DFT results

- hexagonal bismuth tellurochloride (space group No. 186), point defect S_Cl, 1 in 8: PBE+D3(BJ) a-axis length 4.229 Å, lattice parameter c 12.38 Å, average of the 3 shortest interatomic distances from the doping site 2.814 Å, relative change in volume per atom -1.320 %
- tetragonal Al4CuTi (space group No. 119), point defect Pt_Cu, 1 in 4: DFT (PBE) a-axis length 3.936 Å, lattice parameter c 23.59 Å, average of the 12 shortest interatomic distances from the doping site 2.793 Å, relative change in volume per atom 0.343 %
- trigonal Al2ZnSiO6 (space group No. 164), point defect Nb_Si, 1 in 4: PBE+D3(BJ) a-axis length 2.984 Å, lattice parameter c 13.47 Å, average of the 6 shortest interatomic distances from the doping site 2.089 Å, relative change in volume per atom 1.751 %
- orthorhombic Nb2Ti2CN3 (space group No. 47), vanadium substitutional on Ti (next to 6 N), 1 in 8: DFT (PBEsol) a-axis length 3.059 Å, unit cell dimension b 4.295 Å, lattice parameter c 6.133 Å, average of the 6 shortest interatomic distances from the doping site 2.151 Å, relative change in volume per atom -0.366 %
- rhombohedral lithium aluminide (space group No. 166), point defect Mg_Li, under +2% of biaxial strain in the (111) plane, 12.5% Mg: DFT (PBEsol) a-axis length 4.558 Å, lattice parameter c 11.01 Å, average of the 8 shortest interatomic distances from the doping site 2.823 Å, relative change in volume per atom 1.022 %
- delta3-molybdenum mononitride, point defect Nb_Mo (site 1 of 2), 1 in 16: DFT (PBEsol) a-axis length 5.691 Å, lattice parameter c 5.631 Å, average of the 6 shortest interatomic distances from the doping site 2.182 Å, relative change in volume per atom 0.427 %
- tetragonal Sn3ZnO4 (space group No. 107): r²SCAN+D3(BJ) a-axis length 5.367 Å, lattice parameter c 9.287 Å
- tetragonal SnTaBa2O6 (space group No. 123): DFT (r2SCAN) a-axis length 4.157 Å, lattice parameter c 8.418 Å
- rhombohedral aluminum oxide (space group No. 148): DFT (PBEsol) a-axis length 4.816 Å, lattice parameter c 13.44 Å, calculated density 3.763 g/cm3, mean distance to the closest neighbouring atom 1.854 Å, shortest interatomic distance 1.837 Å; vs experimental value: Al2O3 (phase not stated): density = 3.96 g/cm³ (298 K, fiber)
- rhombohedral ordered ZnSn0.5Ge0.5O3 (space group No. 146), point defect Ga_Zn (3-fold site), 1 in 8: DFT-LDA a-axis length 5.140 Å, lattice parameter c 13.66 Å, average of the 3 shortest interatomic distances from the doping site 1.931 Å, relative change in volume per atom 0.591 %
- GeSb2SeTe3, sheet: DFT-LDA a-axis length 4.111 Å, thickness between the outermost atoms 10.59 Å
- tetragonal ordered AlP0.5As0.5 (space group No. 115), point defect Ge_As, 1 in 8: DFT-LDA a-axis length 3.914 Å, lattice parameter c 5.554 Å, average of the 4 shortest interatomic distances from the doping site 2.421 Å, relative change in volume per atom 0.324 %
- HfZrCN (space group P3m1): DFT (PBEsol) a-axis length 3.187 Å, lattice parameter c 5.483 Å
- rhombohedral MoTa3S6 (space group No. 146), point defect W_Ta (site 1 of 3), 16.7% W: DFT (PBEsol) a-axis length 5.649 Å, lattice parameter c 18.41 Å, average of the 6 shortest interatomic distances from the doping site 2.429 Å, relative change in volume per atom -1.103 %
- rhombohedral GST124 (space group No. 160): rev-vdW-DF2 a-axis length 4.282 Å, lattice parameter c 41.23 Å
- trigonal B2AlP2Sb (space group No. 156), point defect Ge_Sb, 1 in 4: DFT (PBE) a-axis length 3.562 Å, lattice parameter c 9.020 Å, average of the 3 shortest interatomic distances from the doping site 2.113 Å, relative change in volume per atom -2.770 %